First-principles data

Rb3CoRh2S6 (space group #12) was studied in r2SCAN, where its Rb 4p orbital occupancy per atom equals 6.0, its mean energy of the filled rubidium 4p states measured from the valence band edge equals -11.78 eV, its Co 3d orbital occupancy per atom equals 7.6, its mean energy of the filled cobalt 3d states measured from the valence band edge equals -1.40 eV, its Rh 4d orbital occupancy per atom equals 7.9 and its mean energy of the filled rhodium 4d states measured from the valence band edge equals -2.32 eV.